crystal; system; functional; ligand spin population (Hirshfeld), OSiMe3
gaseous Zr(OMe)3(OSiMe3)⁺; doublet, cation of: trimethoxo(trimethylsiloxo)zirconium; ωB97X-D3(BJ); 0.99